First-principles data

Within PET-OMAD-S (machine-learned potential), hexagonal ZrRuSi (P-62m) (+2.4% shear strain between [1-100] and [0001]) is found to have a strain energy Es of 3.281 meV atom⁻¹ and a shear component of the stress tensor of 2.796 GPa.

Within vdW-DF3-opt2, wurtzite InSb (P6₃mc) (+2.25% shear strain between [11-20] and [0001]) is found to have a strain energy Es of 0.825 meV atom⁻¹ and a shear component of the stress tensor of 0.329 GPa.

Within WC, In2SnS (I-42d) (+1.5% biaxial strain in the (001) plane) is found to have a strain energy Es of 1.978 meV atom⁻¹ and a ⟨σ∥⟩ (tension positive) of 0.661 GPa.

tetragonal MgZn₂O₃ (I-4m2) (+1% biaxial strain in the (110) plane) was studied in DFT-r2SCAN, where its strain energy Es equals 0.728 meV atom⁻¹ and its ⟨σ∥⟩ (tension positive) equals 0.990 GPa.

tetragonal Rb₂LiAuH₆ (I4/mmm) (+1% uniaxial strain along [100]) was studied in DFT-r2SCAN, where its strain energy Es equals 0.072 meV atom⁻¹ and its σ_uniaxial (tensile > 0) equals 0.261 GPa.

Within EAM (force field), tetragonal TiPt₂Al (P4/mmm) (-1% biaxial strain in the (001) plane) (remark: doubtful: it relaxed to a cell whose proportions differ from the given one's by over 8%) is found to have a strain energy Es of 1.523 meV atom⁻¹ and a ⟨σ∥⟩ (tension positive) of -1.549 GPa.

Within MEAM (force field), cubic V (Im-3m) (+2% biaxial strain in the (111) plane, other dimensions held) is found to have a strain energy Es of 11.39 meV atom⁻¹ and a ⟨σ∥⟩ (tension positive) of 6.262 GPa.

Within PET-OMat-S (machine-learned potential), GaIn5As3Sb3 (Pmm2) (+3.6% uniaxial strain along [100], other dimensions held) is found to have a strain energy Es of 9.410 meV atom⁻¹ and a σ_uniaxial (tensile > 0) of 2.550 GPa.

tetragonal SrCu₄Sn₂ (I4/mcm) (+2.4% biaxial strain in the (001) plane) was studied in HSE12s (remark: doubtful), where its strain energy Es equals 9.449 meV atom⁻¹.

monoclinic Ti₈C₂N₃ (C2/m) (+0.75% biaxial strain in the (001) plane) was studied in GFN1-xTB (tight binding), where its strain energy Es equals 1.648 meV atom⁻¹ and its ⟨σ∥⟩ (tension positive) equals 2.508 GPa.

Within SevenNet-0 (machine-learned potential), GdNbO4 (C2/c) (+2% biaxial strain in the (001) plane) is found to have a strain energy Es of 3.500 meV atom⁻¹ and a ⟨σ∥⟩ (tension positive) of 1.728 GPa.

hexagonal BaGe₃O₄ (P-62c) (+1.6% biaxial strain in the (10-10) plane) was studied in PET-OMat-S (machine-learned potential), where its strain energy Es equals 2.651 meV atom⁻¹ and its ⟨σ∥⟩ (tension positive) equals 1.260 GPa.

orthorhombic Ga₂Sn₄BiAs (Aem2) (+2.4% biaxial strain in the (001) plane) was studied in DFT-HSE06, where its strain energy Es equals 7.586 meV atom⁻¹ and its ⟨σ∥⟩ (tension positive) equals 1.552 GPa.

Within DFT-PBEsol, TiZnAl (P63/mmc) (+2% uniaxial strain along [1-100], other dimensions held) is found to have a strain energy Es of 4.216 meV atom⁻¹ and a σ_uniaxial (tensile > 0) of 4.346 GPa.

monoclinic InSe (C2/m) (-1% uniaxial strain along [100]) was studied in r²SCAN+D3(BJ) (remark: doubtful: it relaxed to a cell whose proportions differ from the given one's by over 8%), where its strain energy Es equals 0.611 meV atom⁻¹ and its σ_uniaxial (tensile > 0) equals -0.739 GPa.

rhombohedral Mn₂Ni₃ (R-3m) (-2.4% biaxial strain in the (10-10) plane) was studied in DFT-PBEsol (remark: doubtful: the reference from which the result counts may be unsound), where its strain energy Es equals 12.90 meV atom⁻¹.

trigonal Pt₃SSe₅ (P31m) (+1.5% uniaxial strain along [11-20]) was studied in HSE06+D3(BJ) (remark: doubtful: it relaxed to a cell whose proportions differ from the given one's by over 8%), where its strain energy Es equals 2.065 meV atom⁻¹ and its σ_uniaxial (tensile > 0) equals 2.370 GPa.

Within DFT-PBEsol, monoclinic Ba₂Bi₂O₇ (C2/m) (-3.6% biaxial strain in the (010) plane, other dimensions held) is found to have a strain energy Es of 25.58 meV atom⁻¹ and a ⟨σ∥⟩ (tension positive) of -5.400 GPa.

Within PET-MAD-S 1.6 (machine-learned potential), monoclinic SrCaMg₄O₆ (C2/m) (+1.5% biaxial strain in the (001) plane) is found to have a strain energy Es of 4.541 meV atom⁻¹ and a ⟨σ∥⟩ (tension positive) of 4.010 GPa.

Within EAM (force field), tetragonal Ta₇Mo (P4/mmm) (+2% biaxial strain in the (001) plane, other dimensions held) is found to have a strain energy Es of 18.30 meV atom⁻¹ and a ⟨σ∥⟩ (tension positive) of 8.004 GPa.

Within PBEsol+U, Cu3N (Pm-3m) (+5.4% shear strain between [001] and [110]) is found to have a strain energy Es of 2.140 meV atom⁻¹ and a shear component of the stress tensor of 0.922 GPa.

Within GFN1-xTB (tight binding), rhombohedral TiVN₂ (R-3m) (-0.75% biaxial strain in the (0001) plane) is found to have a strain energy Es of 0.948 meV atom⁻¹ and a ⟨σ∥⟩ (tension positive) of -3.268 GPa.

hexagonal TlGaSeTe (P-6m2) (-4.5% biaxial strain in the (0001) plane) was studied in rev-vdW-DF2 (remark: doubtful), where its strain energy Es equals 1.582 meV atom⁻¹.

Nb4Al3 (I4/mmm) (+3% biaxial strain in the (001) plane, other dimensions held) was studied in PET-OMat-S (machine-learned potential), where its strain energy Es equals 28.53 meV atom⁻¹ and its ⟨σ∥⟩ (tension positive) equals 8.139 GPa.

Ca6Cd2N (Fm-3m) (+1% biaxial strain in the (111) plane) was studied in MACE-MPA-0 (machine-learned potential), where its strain energy Es equals 1.105 meV atom⁻¹ and its ⟨σ∥⟩ (tension positive) equals 0.605 GPa.

Within DFT-PBEsol, orthorhombic Ga₄AlAs₃Sb₂ (Imm2) (+1.5% biaxial strain in the (100) plane) is found to have a strain energy Es of 4.268 meV atom⁻¹ and a ⟨σ∥⟩ (tension positive) of 1.857 GPa.

Within SOGGA11, tetragonal CaTiO₃ (+1.5% uniaxial strain along [110], other dimensions held) is found to have a strain energy Es of 1.638 meV atom⁻¹ and a σ_uniaxial (tensile > 0) of 3.912 GPa.

Pb3Si3N8 (P-6) (+1.6% biaxial strain in the (0001) plane) was studied in DFT-r2SCAN, where its strain energy Es equals 4.819 meV atom⁻¹ and its ⟨σ∥⟩ (tension positive) equals 3.754 GPa.

monoclinic Na₅AgAs₂S₈ (Pm) (+1.5% uniaxial strain along [010], other dimensions held) was studied in DFT-PBEsol, where its strain energy Es equals 0.456 meV atom⁻¹ and its σ_uniaxial (tensile > 0) equals 0.562 GPa.

monoclinic Ge₂SeTe (Cm) (+3% biaxial strain in the (001) plane) was studied in SevenNet-0 (machine-learned potential), where its strain energy Es equals 5.299 meV atom⁻¹ and its ⟨σ∥⟩ (tension positive) equals 0.996 GPa.

orthorhombic Sr₄In₂Zn₆Sn₃Ge₅ (Fmm2) (+1.5% biaxial strain in the (001) plane) was studied in PET-OMat-S (machine-learned potential), where its strain energy Es equals 2.187 meV atom⁻¹ and its ⟨σ∥⟩ (tension positive) equals 0.991 GPa.

Within GAM, trigonal Hg₃Zn₃SSe₅ (P3m1) (+3.6% biaxial strain in the (0001) plane) is found to have a strain energy Es of 15.54 meV atom⁻¹ and a ⟨σ∥⟩ (tension positive) of 2.432 GPa.